First-principles data

compound & symmetry & system & method & remark & highest-frequency Γ mode without LO–TO splitting [cm^-1] \\
\hline
HfIn$_3$Zr$_2$ & P4/mmm, tetragonal & - & PBEsol & without LO-TO splitting & 192 \\
In2SnS & I-42d & -0.75% biaxial strain in the (001) plane & PET-OMat-S (machine-learned potential) & without LO-TO splitting & 208 \\